Simulation summary

- MgSnPAs (I212121), In on the Mg site, 1 in every 10 substituted: HSE06 computed widest gap near the Fermi level 1.430 eV, computed gap between filled and empty levels 0.000 eV